Simulation summary

MnFeCo3Ni3 (P4mm, no. 99) was studied in DFT (PBE), where its net spin moment equals 1.52 Bohr magnetons per atom.
Rb2CoTe2O6 (C2/m) was studied in r2SCAN meta-GGA, where its net spin moment equals 0.00 Bohr magnetons per atom.
Within DFT (PBE), RuCoNi (P21/m, no. 11) (+1.5% biaxial strain in the (100) plane) is found to have a net spin moment of 0.53 Bohr magnetons per atom.
Fe2CoPd (Pmmm, no. 47) (-0.5% biaxial strain in the (010) plane) was studied in DFT (PBEsol), where its net spin moment equals 1.91 Bohr magnetons per atom.
Within revPBE, Mn6Hg2CN (P4/mmm, no. 123) is found to have a net spin moment of 1.91 Bohr magnetons per atom.
Within HSE06 hybrid DFT, Eu3CeO4 (Amm2, no. 38) (at 15 GPa) is found to have a net spin moment of 2.87 Bohr magnetons per atom.
SrRuO3 (SRO) (Imma, no. 74) was studied in DFT (PBE), where its net spin moment equals 0.38 Bohr magnetons per atom. As measured, SrRuO3 (perovskite) has a saturation moment per atom of 0.32 μB (approximate, ground state).
Na3Cr2FeO6 (C2/m, no. 12) was studied in PBE+U, where its net spin moment equals 0.00 Bohr magnetons per atom.
Fe2CoNi (P4/mmm, no. 123) was studied in DFT-LDA, where its net spin moment equals 1.85 Bohr magnetons per atom.
SnReSe4 (P2/m, no. 10) (at 0.5 GPa) was studied in rev-vdW-DF2, where its net spin moment equals 0.00 Bohr magnetons per atom.
Within DFT (PBE), CoSe (cobalt(II) selenide) (Cmcm, no. 63) is found to have a net spin moment of 0.00 Bohr magnetons per atom.
Within DFT (PBE), Sr2Mn3In4Pb (P-4m2, no. 115) is found to have a net spin moment of 0.41 Bohr magnetons per atom.